Calculated properties

crystal; space group; case; method; remark; result
beta-NaFeO2-type InLiS2; -; (1 0 0) surface, 13.8 Å thick film; optB88-vdW; -; E_vac − E_VBM 6.12 eV
tetragonal PdIr4Sc5; P4/mmm, No. 123; (1 1 0) surface, 8.9 Å thick film; LDA; -; work function 3.75 eV
orthorhombic Mo2WNb3; Cmmm, No. 65; (1 0 0) surface, 9.0 Å thick film; r²SCAN+SOC; doubtful: the cells may differ in a second way, such as a distortion that only some of them made, so their differences needn't come from the stated change; work function 4.49 eV
cubic Co21Mn2B6; Fm-3m, No. 225; Ni dopant on a Co site (3-fold site), 1 out of 21; r2SCAN; -; substitution energy -0.31 eV
TiMo2Al; F-43m; (110) surface, 4.4 Å film; PET-OMat-S (machine-learned potential); -; surface energy γ 2.01 J m⁻²
monoclinic Si3C2Ge; Cm, No. 8; -; vdW-DF3-opt2; doubtful: it includes the strain energy of another functional's geometry; formation energy from the elements 0.28 eV atom⁻¹
monoclinic MoTaS3Te; P2/m, No. 10; 2D slab, 3L; HSE06; doubtful; work function 5.11 eV
orthorhombic AlGa2CoIr2Ti3; Amm2, No. 38; -; MS-PBEl; -; "average DOS within approximately ±0.4 eV of the Fermi level 0.480 states/eV per atom; spin polarisation near the Fermi level 11.80 %; largest on-site spin moment 0.544 Bohr magnetons"
rhombohedral In4P3Sb; R3m, No. 160; -; r²SCAN+D3(BJ)+SOC; -; cell volume per atom 27.5 Å^3/atom
orthorhombic SnAl2Zr5; Fmmm, No. 69; -; HSE06; -; average DOS within approximately ±0.4 eV of the Fermi level 0.879 states/eV per atom
monoclinic AuCu3Ag2I8; C2, No. 5; -; r2SCAN; -; "ρ_calc 5.761 g/cc; average nearest-neighbor distance ⟨dNN⟩ 2.626 Å; lattice constant a 8.767 Å; lattice parameter b 12.12 Å; unit-cell edge length c 8.779 Å; β angle of the conventional unit cell 90.12 degrees"
hexagonal GaPd2Mg; P63/mmc, No. 194; neutral Mg vacancy, calculated in a cell of 32 atoms; TM; -; average DOS within approximately ±0.4 eV of the Fermi level 0.397 states/eV per atom
Heusler Co2FeGe; -; Si dopant on a Ge site, 1 out of 8; PBEsol; -; "lattice constant a 5.638 Å; average distance from the dopant site to its 8 nearest neighbors 2.407 Å; change in average atomic volume -0.669 %"
trigonal Cu4NaS4; P-3m1, No. 164; neutral Cu vacancy (4-fold site), 36-atom simulation cell, with respect to the elemental phases; PBEsol; -; formation energy 0.92 eV
tetragonal Ru4WTi5; P4/mmm, No. 123; neutral Ti vacancy (site 1 of 3), 40-atom simulation cell, with respect to the elemental phases; r2SCAN; -; formation energy 4.56 eV
monoclinic AuCu5Mg8Ge2; C2/m, No. 12; -; PBEsol; -; cell volume per atom 16.2 Å^3/atom
tetragonal AlZnY4; P4/mmm, No. 123; (1 0 1) surface, 10.1 Å thick film; LDA; -; average DOS within approximately ±0.2 eV of the Fermi level 1.346 states/eV per atom
monoclinic Al2Cs2P2S; C2/m, No. 12; (1 1 0) surface, 11.2 Å thick film; r²SCAN+rVV10+SOC; -; electron affinity (EA) 0.94 eV
La3CoAl3Si2; P-62m; (10-10) surface, 6.1 Å film; r2SCAN; -; surface energy γ 1.10 J m⁻²
orthorhombic Al3GaP4; Pmm2, No. 25; neutral antisite Al on the Ga sublattice, in-plane biaxial strain of -0.75%, (100) orientation (pseudocubic {110}), 32-atom simulation cell; PBEsol; -; median ħω of optical transitions 4.596 eV
tetragonal Bi2Sc2La2P; I4/mmm, No. 139; -; r2SCAN; -; average DOS within approximately ±0.4 eV of the Fermi level 0.863 states/eV per atom
hexagonal Au3Mn; P63/mmc, No. 194; (0001) surface, 4.7 Å thick film; optPBE-vdW; not the ground state; work function 5.03 eV
orthorhombic Ni2Y5As; Fmmm, No. 69; neutral Ni vacancy, 32-atom simulation cell, with respect to the elemental phases; PET-OMat-S (machine-learned potential); -; formation energy 1.47 eV
triclinic Al4In2AsSb5; P1, No. 1; Sn dopant on an In site (next to 1 As and 3 Sb), 1 out of 4; GAM; doubtful: it includes the strain energy of another functional's geometry; substitution energy 0.50 eV